- Ta2AlC (space group P63/mmc, #194), diffusion of interstitial Be: r2SCAN meta-GGA magnetic moment of Be in the lowest-energy state 0 μB, relaxation volume Ω_rel of the lowest-energy state 4.1 Å^3, closest Be-Al contact in the lowest-energy structure 2.19 angstrom, closest Be-Ta contact in the lowest-energy structure 2.76 angstrom